copper aluminum diselenide [P42/m]
functional: r²SCAN+rVV10
ab-plane effective electron mass: 0.85 m_e
conduction-band effective mass along c: 0.56 m_e

Rb2Au2ZrSe4 [C222]
functional: r²SCAN+rVV10
electron m* (∥ b): 0.25 m_e
electron mass parallel to the a-axis: 0.28 m_e
conduction-band effective mass along c: 0.31 m_e